First-principles data

- amorphous indium-zinc oxide (1:1 In:Zn), O atom (bonded to 1 In and 3 Zn; 3.78 Å from the defect) at an O vacancy (charge 0; the missing O was bonded to 1 In and 3 Zn; nearest metals In at 1.9 Å, Zn at 2.0 Å, Zn at 2.3 Å, Zn at 2.4 Å and In at 2.9 Å): LAK on r2SCAN geometries (remark: such values missed their lab check; a learned potential made the glass; it may ionize in a larger cell) ¹⁷O quadrupole coupling C_Q (eQV_zz/h) 1.81 MHz
- amorphous gallium-zinc oxide (1:1 Ga:Zn), O atom (bonded to 2 Ga and 1 Zn; 3.03 Å from the defect) at an O vacancy (charge +2; the missing O was bonded to 3 Ga; nearest metals Ga at 1.8 Å, Ga at 2.2 Å, Ga at 2.5 Å, Zn at 2.9 Å and Zn at 3.8 Å): LAK on r2SCAN geometries (remark: such values missed their lab check; a learned potential made the glass; includes a lasting rearrangement of the glass) ¹⁷O quadrupole coupling C_Q (eQV_zz/h) -4.39 MHz
- amorphous indium-gallium oxide (1:2 In:Ga), O atom (bonded to 3 In at 2.05 to 2.09 Å), sample 4, generated by quenching, no defect introduced: HSE06 on r2SCAN geometries (remark: such values missed their lab check; a learned potential made the glass) ¹⁷O quadrupole coupling C_Q (eQV_zz/h) 4.50 MHz
- a-In–Ga–Zn–O with cation ratio In:Ga:Zn = 4:2:3, O atom (bonded to 1 In and 2 Ga; to 3 In and 1 Ga without the defect; 2.78 Å from the defect) at an O vacancy with one H 2.8 Å away (charge -1; as H on metal; the missing O was bonded to 3 In; the metals nearest to the vacant site are In at 1.9 Å, In at 2.0 Å, In at 2.5 Å, In at 3.1 Å and In at 3.2 Å): LAK on r2SCAN geometries (remark: such values missed their lab check; a learned potential made the glass; metals trap two of the electrons, and in HSE06 such forms are almost never as stable as charge +1) ¹⁷O quadrupole coupling C_Q (eQV_zz/h) 2.69 MHz
- a-In–Ga–Zn–O with cation ratio In:Ga:Zn = 3:2:1, O atom (bonded to 2 In and 1 Ga; to 3 In and 1 Ga without the defect; 2.82 Å from the defect) at interstitial H (charge -1; as a hydroxyl; nearest metals Ga at 2.4 Å, In at 2.5 Å, In at 2.8 Å, In at 3.0 Å and In at 3.6 Å): LAK on r2SCAN geometries (remark: such values missed their lab check; a learned potential made the glass; it may ionize in a larger cell; metals trap two of the electrons, and in HSE06 such forms are almost never as stable as charge +1; the sign means little, as η is near 1) ¹⁷O quadrupole coupling C_Q (eQV_zz/h) -2.62 MHz
- InGaZnO4 (amorphous), O atom (bonded to 3 In and 1 Zn; 2.67 Å from the defect) at an O vacancy with one H 2.4 Å away (charge -1; as H on metal; the missing O was bonded to 3 In and 1 Ga; the metals nearest to the vacant site are Ga at 1.4 Å, In at 1.9 Å, In at 2.1 Å, In at 2.5 Å and Ga at 3.4 Å): LAK on r2SCAN geometries (remark: such values missed their lab check; a learned potential made the glass; it may ionize in a larger cell; metals trap two of the electrons, and in HSE06 such forms are almost never as stable as charge +1) ¹⁷O quadrupole coupling C_Q (eQV_zz/h) 1.48 MHz
- amorphous indium-zinc oxide (1:3 In:Zn), O atom (bonded to 4 Zn; 3.14 Å from the defect) at an O vacancy holding one H (charge -1; as H on metal; the missing O was bonded to 1 In and 3 Zn; nearest metals Zn at 1.9 Å, Zn at 2.0 Å, Zn at 2.1 Å, In at 2.2 Å and Zn at 3.1 Å): r2SCAN (remark: such values missed their lab check; a learned potential made the glass; it may ionize in a larger cell; metals trap two of the electrons, and in HSE06 such forms are almost never as stable as charge +1) ¹⁷O quadrupole coupling C_Q (eQV_zz/h) -2.54 MHz, quadrupole asymmetry parameter η 0.68
- a-In–Ga–Zn–O with cation ratio In:Ga:Zn = 4:1:1, O atom (bonded to 2 In and 1 Ga; 3.28 Å from the defect) at an O vacancy (charge 0; the missing O was bonded to 2 In, 1 Ga and 1 Zn; nearest metals Zn at 1.7 Å, Ga at 1.7 Å, In at 2.4 Å, In at 2.4 Å and Ga at 3.3 Å): LAK on r2SCAN geometries (remark: such values missed their lab check; a learned potential made the glass) ¹⁷O quadrupole coupling C_Q (eQV_zz/h) 5.32 MHz
- amorphous In-Ga-Zn oxide (In:Ga:Zn = 1:3:6), O atom (bonded to 1 Ga and 3 Zn at 1.84 to 2.14 Å), defect-free, quenched sample 7: HSE06 on r2SCAN geometries (remark: such values missed their lab check; a learned potential made the glass) ¹⁷O quadrupole coupling C_Q (eQV_zz/h) -2.35 MHz
- Ga2O3 (amorphous), O atom (bonded to 3 Ga; 2.72 Å from the defect) at an O vacancy (charge 0; the missing O was bonded to 3 Ga; nearest metals Ga at 1.4 Å, Ga at 1.6 Å, Ga at 2.3 Å, Ga at 3.1 Å and Ga at 3.6 Å): LAK on r2SCAN geometries (remark: such values missed their lab check; a learned potential made the glass) ¹⁷O quadrupole coupling C_Q (eQV_zz/h) 4.74 MHz
- amorphous In-Zn oxide (In:Zn = 2:1), O atom (bonded to 3 In and 1 Zn; 3.29 Å from the defect) at an O vacancy holding one H (charge +1; as H on metal; the missing O was bonded to 4 In and 1 Zn; nearest metals Zn at 2.1 Å, In at 2.3 Å, In at 2.3 Å, In at 2.5 Å and In at 2.7 Å): HSE06 on r2SCAN geometries (remark: such values missed their lab check; a learned potential made the glass) ¹⁷O quadrupole coupling C_Q (eQV_zz/h) 5.22 MHz
- amorphous indium-gallium oxide (3:1 In:Ga), O atom (bonded to 4 In; to 3 In without the defect; 3.73 Å from the defect) at an O vacancy with one H 3.7 Å away (charge -1; as H on metal; the missing O was bonded to 2 In and 1 Ga; the metals nearest to the vacant site are In at 2.0 Å, In at 2.0 Å, In at 3.4 Å, In at 3.4 Å and In at 3.5 Å): HSE06 on r2SCAN geometries (remark: such values missed their lab check; a learned potential made the glass; metals trap two of the electrons, and in HSE06 such forms are almost never as stable as charge +1) ¹⁷O quadrupole coupling C_Q (eQV_zz/h) -1.37 MHz
- amorphous indium-gallium oxide (1:5 In:Ga), O atom (bonded to 3 Ga; to 2 Ga without the defect; 3.37 Å from the defect) at an O vacancy (charge +2; the missing O was bonded to 3 Ga; nearest metals Ga at 1.6 Å, Ga at 2.0 Å, Ga at 2.1 Å, In at 2.9 Å and Ga at 3.6 Å): LAK on r2SCAN geometries (remark: such values missed their lab check; a learned potential made the glass) ¹⁷O quadrupole coupling C_Q (eQV_zz/h) 4.41 MHz
- a-In–Ga–Zn–O with cation ratio In:Ga:Zn = 1:3:2, O atom (bonded to 2 Ga and 1 Zn; 3.59 Å from the defect) at an O vacancy (charge 0; the missing O was bonded to 1 Ga and 3 Zn; nearest metals Zn at 1.2 Å, Ga at 1.4 Å, Zn at 3.0 Å, Zn at 3.2 Å and Ga at 3.2 Å): r2SCAN (remark: such values missed their lab check; a learned potential made the glass; includes a lasting rearrangement of the glass) ¹⁷O quadrupole coupling C_Q (eQV_zz/h) 5.23 MHz, quadrupole asymmetry parameter η 0.62
- a-In–Ga–Zn–O with cation ratio In:Ga:Zn = 3:1:1, O atom (bonded to 2 In and 1 Ga; 3.90 Å from the defect) at an O vacancy (charge +2; the missing O was bonded to 2 In and 2 Zn; nearest metals Zn at 2.2 Å, In at 2.5 Å, Zn at 2.6 Å, In at 2.7 Å and Zn at 3.6 Å): r2SCAN (remark: such values missed their lab check; a learned potential made the glass) ¹⁷O quadrupole coupling C_Q (eQV_zz/h) 6.05 MHz, quadrupole asymmetry parameter η 0.26
- amorphous gallium-zinc oxide (1:2 Ga:Zn), O atom (bonded to 1 Ga and 3 Zn; 3.74 Å from the defect) at interstitial H (charge -1; as a hydroxyl; nearest metals Zn at 2.4 Å, Ga at 2.6 Å, Zn at 2.6 Å, Ga at 2.6 Å and Zn at 3.0 Å): r2SCAN (remark: such values missed their lab check; a learned potential made the glass; metals trap two of the electrons, and in HSE06 such forms are almost never as stable as charge +1) ¹⁷O quadrupole coupling C_Q (eQV_zz/h) 2.22 MHz, quadrupole asymmetry parameter η 0.67
- amorphous indium-gallium oxide (2:1 In:Ga), O atom (bonded to 3 In and 1 Ga; to 2 In and 1 Ga without the defect; 3.87 Å from the defect) at interstitial H (charge +1; as a hydroxyl; nearest metals In at 2.5 Å, In at 2.6 Å, Ga at 2.6 Å, In at 3.0 Å and In at 3.3 Å): r2SCAN (remark: such values missed their lab check; a learned potential made the glass) ¹⁷O quadrupole coupling C_Q (eQV_zz/h) -3.35 MHz, quadrupole asymmetry parameter η 0.79
- amorphous In-Ga-Zn oxide (In:Ga:Zn = 5:1:6), O atom (bonded to 3 In; 2.98 Å from the defect) at an O vacancy with one H 2.0 Å away (charge -1; as H on metal; the missing O was bonded to 1 In, 1 Ga and 1 Zn; the metals nearest to the vacant site are Zn at 1.6 Å, Ga at 1.7 Å, In at 2.3 Å, Zn at 3.4 Å and In at 3.4 Å): LAK on r2SCAN geometries (remark: such values missed their lab check; a learned potential made the glass; it may ionize in a larger cell; metals trap two of the electrons, and in HSE06 such forms are almost never as stable as charge +1; the sign means little, as η is near 1) ¹⁷O quadrupole coupling C_Q (eQV_zz/h) 3.04 MHz
- a-In–Ga–Zn–O with cation ratio In:Ga:Zn = 1:1:4, O atom (bonded to 2 In and 2 Zn; 3.28 Å from the defect) at an O vacancy (charge 0; the missing O was bonded to 2 In and 2 Zn; nearest metals In at 1.5 Å, Zn at 1.8 Å, Zn at 2.2 Å, Ga at 3.0 Å and In at 3.1 Å): r2SCAN (remark: such values missed their lab check; a learned potential made the glass) ¹⁷O quadrupole coupling C_Q (eQV_zz/h) 2.90 MHz, quadrupole asymmetry parameter η 0.54
- a-In–Ga–Zn–O with cation ratio In:Ga:Zn = 1:1:2, O atom (neighbours Ga at 1.83 Å (which has 4 O), Ga at 1.85 Å (4 O), Zn at 2.14 Å (4 O); 3.19 Å from the defect) at an O vacancy (charge 0; the missing O was bonded to 1 In and 2 Zn; nearest metals Zn at 1.9 Å, Zn at 2.0 Å, Ga at 2.7 Å, In at 2.7 Å and Zn at 3.5 Å): LAK on r2SCAN geometries (remark: such values missed their lab check; a learned potential made the glass) ¹⁷O quadrupole coupling C_Q (eQV_zz/h) 5.10 MHz, quadrupole asymmetry parameter η 0.44
- amorphous In-Zn oxide (In:Zn = 5:1), O atom (bonded to 3 In; 2.69 Å from the defect) at two interstitial H from a split H2 (charge 0; as one H on metal and a hydroxyl; the metals nearest to either H are In at 1.8 Å, Zn at 2.3 Å, In at 2.6 Å, In at 2.8 Å and In at 3.2 Å): LAK on r2SCAN geometries (remark: such values missed their lab check; a learned potential made the glass) ¹⁷O quadrupole coupling C_Q (eQV_zz/h) 2.62 MHz
- amorphous gallium-zinc oxide (1:5 Ga:Zn), O atom (bonded to 4 Zn at 1.92 to 2.03 Å), sample 3, generated by quenching, no defect introduced: HSE06 on r2SCAN geometries (remark: such values missed their lab check; a learned potential made the glass) ¹⁷O quadrupole coupling C_Q (eQV_zz/h) 1.71 MHz
- a-In–Ga–Zn–O with cation ratio In:Ga:Zn = 2:3:1, O atom (bonded to 2 In and 1 Ga at 1.86 to 2.18 Å), sample 7, generated by quenching, no defect introduced: HSE06 on r2SCAN geometries (remark: such values missed their lab check; a learned potential made the glass) ¹⁷O quadrupole coupling C_Q (eQV_zz/h) 5.29 MHz
- amorphous indium-zinc oxide (1:5 In:Zn), O atom (bonded to 2 In and 2 Zn at 2.02 to 2.19 Å), sample 4, generated by quenching, no defect introduced: r2SCAN (remark: such values missed their lab check; a learned potential made the glass) ¹⁷O quadrupole coupling C_Q (eQV_zz/h) -3.06 MHz, quadrupole asymmetry parameter η 0.70